With GGA-PBEsol, we obtain for the (100) surface plane of Hg₃STe₂ (Cmc2₁) (6.7-Å-thick slab) a computed Eg^dir of 1.165 eV.
With HSE06, we obtain for Ga₇P₅Sb₂ (Cm) a computed max. energy gap near EF of 0.533 eV and a computed occupied-unoccupied gap of 0.533 eV.